{"formula": "free-standing ZrO2 slab (parent phase: polar orthorhombic Pca21, orientation: (100), cation layers: 2)", "case": "polar axis c, with 2 × (O replaced by 2 F) on each face per 26 Å² cell", "xc": "r2SCAN on r2SCAN+rVV10 geometries", "remark": "not checked against measurements; rough, as the bare film leaves this phase", "energy change from the bare film (per O replaced by 2 F, taking up HF and giving off H2O, negative if favorable) [eV]": -2.061}
{"formula": "gaseous GaEt2Cl⁺", "case": "doublet, cation of: chlorodiethylgallium", "xc": "ωB97X-D3(BJ)", "shortest Ga-C distance (center to ligand) [Å]": 1.953, "longest Ga-C distance (center to ligand) [Å]": 2.220, "Ga-Cl distance [Å]": 2.079, "C-Ga-C angle [degrees]": 109, "smallest C-Ga-Cl angle [degrees]": 106, "largest C-Ga-Cl angle [degrees]": 146}
{"formula": "β-Si3N4", "sg": "P63/m", "case": "Sb on N's site, on the N site with 3 Si neighbours at a mean 1.74 Å, net spin 0 μB at charge -2 and 1 μB at charge -3", "xc": "r²SCAN", "remark": "it has rearranged away from the named sites; one charge is never the lowest (negative U); such values missed their lab check", "emission width at 0 K (hole capture at charge -3) [eV]": 0.47}
{"formula": "AlN(0001), with NH2 on three in four of the top Al atoms and NH3 on the rest", "case": "reaction N-H* + Ru(cymene)(chd) → N-Ru(chd)(cymene·H)* (Ru(cymene)(chd) = (1,3-cyclohexadiene)(p-cymene)ruthenium), 1.00 nm² cell, gas at 10 Pa", "xc": "transition-state theory on r2SCAN+rVV10", "remark": "this method missed its lab check on sticking probabilities; a lower path may exist; crowded by its periodic images; the path runs on past a lower product; the polar slab has an unscreened field; the product can fall back, so it assumes a further step that takes 1 s; with estimated vibrations", "log10 of the net rate per site in s⁻¹, ignoring competing reactions (150 °C)": -32.9, "log10 of the net rate per site in s⁻¹, ignoring competing reactions (250 °C)": -29.6, "log10 of the net rate per site in s⁻¹, ignoring competing reactions (350 °C)": -27.3, "log10 of the net rate per site in s⁻¹, ignoring competing reactions (450 °C)": -25.7}
{"formula": "zincblende GaP", "case": "complex of a Ga-site vacancy and an O dopant on a P site, in its lowest form at each charge", "xc": "DD-r2SCAN", "remark": "not checked against measurements", "transition level above valence band (0/-1) [eV]": 0.57, "pressure coefficient of the transition level's height above the valence band (0/-1) [meV/GPa]": -11, "pressure coefficient of the transition level's depth below the conduction band (0/-1) [meV/GPa]": -7}
{"formula": "gaseous CuCp(N2)", "case": "name: (cyclopentadienyl)(dinitrogen)copper", "xc": "PBE0-D3(BJ)//ωB97X-D3(BJ)", "remark": "not checked against measurements; a structure keeps a stray imaginary mode", "adiabatic ionization energy [eV]": 7.58}
{"formula": "zinc-blende-type AlN alloyed with B at a cation fraction of 25%", "case": "stress-free, one quasi-random Al36B12N48 cell", "xc": "HSE06 on r2SCAN+rVV10 geometries", "remark": "not checked against measurements", "energy relative to the wurtzite phase [meV per formula unit]": 70.9}
{"formula": "gas-phase dissociative ionization e⁻ + Ni(CO)(CNMe) → Ni(CO)⁺ + CNMe + 2 e⁻", "case": "CNMe: methyl isocyanide", "xc": "PBE0-D3(BJ)//ωB97X-D3(BJ)", "remark": "not checked against measurements", "thermochemical threshold energy at 0 K [eV]": 9.44}